First-principles data

compound  space group  method  mixing enthalpy with respect to F4̄3m AlP and F4̄3m AlAs [meV per atom]
Al₂AsP  P4̄m2  GGA-PBE  7.937